Calculated properties

crystal, symmetry, experiment, functional, remark, E_form [eV/atom]
cubic SrTiO3, Pm-3m, formation enthalpy -1684 kJ/mol (cubic), LDA, doubtful: it includes the strain energy of another functional's geometry, -3.53
A15 Nb₃Ge, -, -, PET-OMAD-S (machine-learned potential), -, -0.34